Simulation summary

| Formula | Space group | System | Theory | Remark | Result |
|---|---|---|---|---|---|
| AlGa<sub>2</sub>B<sub>2</sub>As<sub>5</sub> | R3m | Va<sub>Ga</sub><sup>0</sup> defect (site 1 of 2), supercell of 30 atoms | HSE06 | - | theoretical electronic gap between occupied and empty levels 0.000 eV |
| stannite CdCu<sub>2</sub>SiTe<sub>4</sub> | I-42m | Ge<sub>Cu</sub> defect, 1 out of 8 | LDA | - | theoretical electronic gap between occupied and empty levels 0.000 eV |
| cubic barium metastannate | - | Ba<sub>i</sub><sup>0</sup> defect, supercell of 40 atoms | r²SCAN0 | - | theoretical electronic gap between occupied and empty levels 0.000 eV |
| Ga<sub>3</sub>In<sub>5</sub>As<sub>3</sub>Sb<sub>5</sub> | Cm | Si<sub>As</sub> defect (site 1 of 3), 1 out of 6 | HSE06 | - | theoretical electronic gap between occupied and empty levels 0.000 eV |
| stannite CdCu<sub>2</sub>GeTe<sub>4</sub> | - | - | HSE12s | - | theoretical electronic gap between occupied and empty levels 0.741 eV |
| Cs3CdCl5 | I4/mcm | neutral Cl vacancy (6-fold site), 36-atom cell | PBE0-1/3 | - | theoretical electronic gap between occupied and empty levels 2.883 eV; net magnetic moment of the simulation cell (spin only) 1 μ_B; largest atomic spin magnetic moment 0.254 μ_B |
| LiZrPdIn | F-43m | neutral Zr-on-Pd antisite, 32-atom cell | HSE06 | doubtful: the moment doesn't fit the electron count, so bands are partly filled on this k-mesh | theoretical electronic gap between occupied and empty levels 0.000 eV; net magnetic moment of the simulation cell (spin only) 3.25 μ_B; largest atomic spin magnetic moment 0.878 μ_B |
| TaFeMg<sub>2</sub>O<sub>6</sub> | R3 | Va<sub>Ta</sub><sup>0</sup> defect, supercell of 40 atoms | PBEsol | not the ground state | theoretical electronic gap between occupied and empty levels 0.000 eV |
| HfGe2Si3N8 | C2/m | In substituting for Si (6-fold site), 1 in 6 | HSE06 | - | theoretical electronic gap between occupied and empty levels 0.000 eV |
| SnGeS<sub>2</sub>Se<sub>2</sub> | P2<sub>1</sub>/m | In<sub>Sn</sub> defect, 1 out of 4 | DD-r²SCANH | - | theoretical electronic gap between occupied and empty levels 0.000 eV; largest atomic spin magnetic moment 0.240 μ_B |
| 3R-gallium monoselenide | - | Fe<sub>Se</sub> defect (site 2 of 2), 1 out of 14 | HSE06+D3(BJ) | - | theoretical electronic gap between occupied and empty levels 0.000 eV; net magnetic moment of the simulation cell (spin only) 4 μ_B; largest atomic spin magnetic moment 3.318 μ_B |
| SnAgScS<sub>4</sub> | Imma | Ge<sub>Sn</sub> defect, 1 out of 4 | HISS | - | theoretical electronic gap between occupied and empty levels 1.206 eV |